Simulation summary

ZnGeN2 (P-6m2), on the lattice of ZnSiN2
functional: r²SCAN+rVV10
density of states within about 0.2 eV of the Fermi level: 0.256 states/eV per atom
mean Fermi velocity: 4.415 10⁵ m/s

Cs$_4$CdNi$_3$F$_{12}$ (R$\bar{3}$m, No. 166)
functional: LAK
calculated band gap: 3.4 eV